| compound | space group | case | method | remark | result |
|---|---|---|---|---|---|
| amorphous SiO2 surface with an OH density of 4.1 nm⁻² | - | reaction O-H* + HfCpCl3 → O-HfCl3* + CpH (HfCpCl3 = trichloro(cyclopentadienyl)hafnium) at a full inhibitor layer of (dimethylamino)trimethylsilane (bound by SiMe3(NMe2) + H* → SiC3H9* + C2H7N; 2.8 per nm²), 1.45 nm² cell | r2SCAN+rVV10 | not checked against measurements; one patch of a glass that a learned potential made; the slab has a lower form | ΔE, separated reactants → adsorbed products 1.59 eV; ΔE_rxn (separated reactants → separated products) 0.49 eV |
| amorphous InGaZnO_x (In/Ga/Zn molar ratio 2/2/1) | - | O atom (neighbours Ga at 1.86 Å (which has 4 O), Ga at 1.90 Å (5 O), In at 2.14 Å (6 O)), defect-free, quenched sample 6 | r2SCAN ΔSCF | not checked against measurements; a learned potential made the glass | ΔEB(O 1s) with respect to the pristine-film O average 0.16 eV |
| Ni2Si | Pnma | off-center substitutional B at the Ni site, the 4c Ni site whose nearest neighbor is Si at 2.29 Å | LAK + defect scattering theory | not checked against measurements; a host atom left its site as it relaxed; another form has nearly the same energy | average residual resistivity per at.% over crystal directions, dilute limit 30.2 μΩ cm per at.% |
| reaction Ir(cod)(Cp)* + H* → Ir(cod)* + CpH* on Ir(211) | - | cod: 1,5-cyclooctadiene | rev-vdW-DF2 | this method puts whole depositions too far uphill | reaction energy with each species adsorbed separately -3.40 eV |
| clean copper (111) surface | - | reaction Hf(NEtMe)4 → Hf(NEtMe)3* + NEtMe* (Hf(NEtMe)4 = tetrakis(ethylmethylamido)hafnium) at a full inhibitor layer of butanethiol (bound by BuSH → C4H9S* + ½ H2; 6.1 per nm²), 1.48 nm² cell | r2SCAN+rVV10 | not checked against measurements; a product has no bond to the surface, and might desorb; a surface atom is drawn up, over an unknown barrier; includes a rearrangement of the surface | ΔE, separated reactants → adsorbed products 1.93 eV |
| N on O's site in amorphous In-Ga oxide (In:Ga = 3:1) | - | at an O site originally bonded to Ga at 1.93 Å, In at 2.14 Å, In at 2.16 Å, In at 2.27 Å | DD-PBE0 | a learned potential made the glass; not checked against measurements, and a related check on crystals missed; a single hole may be bound too weakly; one site in one model | E_CBM - E(0/+) 0.49 eV; E_CBM - E(-/0) 1.36 eV; E(0/+) - E_VBM 2.54 eV; E(-/0) - E_VBM 1.67 eV |
| dissociation of adsorbed Ta(CH3O)2N to adsorbed Ta(CH3O)N and CH3O on N-terminated ε-TaN(10-11) | - | - | rev-vdW-DF2 | this method missed its lab check; an earlier saddle may be higher | forward activation barrier from the adsorbed reactant 0.91 eV |
| Si | - | Sn–vacancy pair (SnSi–VSi), net spin 2 μB at charge 0 and 1 μB at charge -1 | DFT-HSE06 | it has rearranged away from the named sites; the spin is unsure; such values missed their lab check | emission linewidth at 0 K for electron capture by the 0 charge state 0.08 eV; emission bandwidth at 0 K for hole capture by a center of charge -1 0.08 eV |
| bulk solid ZnO | P63mc | etch reaction ZnO(s) + 2 HCOOH(g) → Zn(HCOO)2(g) + H2O(g) | r2SCAN+rVV10 | - | net reaction energy per atom removed 0.93 eV |
| additional ruthenium atom in the amorphous HfO2 matrix | - | charge +1, Fermi level at mid-gap, mean over cells' lowest sites | r2SCAN+rVV10 on r2SCAN geometries | not checked against measurements; a learned potential made the glass | E_sol vs. bulk Ru 2.67 eV; solution energy relative to a free ruthenium atom -4.00 eV |
| CH2C(O)CHC(CH2)O* → CH2C(O)CHC(CH)O* + H* on Ru(0001) precovered with 3.9 O/nm² | - | 1.02 nm² cell | r2SCAN+rVV10//rev-vdW-DF2 | the same calculation in rev-vdW-DF2 missed its lab check on clean surfaces' barriers; the layer rearranges into a higher form than its reference, and a lower one may exist | forward activation barrier from the adsorbed reactant 1.35 eV; reverse reaction barrier with respect to separately adsorbed products 0.31 eV; transition-state destabilization relative to the clean surface, both energies referenced to the gas (positive = less stable) 0.88 eV |
| amorphous InGaZnO_x (In/Ga/Zn molar ratio 4/1/1) | - | O atom (bonded to 1 In, 1 Ga and 1 Zn at 1.84 to 2.15 Å), defect-free, quenched sample 4 | LAK on r2SCAN geometries | such values missed their lab check; a learned potential made the glass | C_Q(¹⁷O) 5.91 MHz |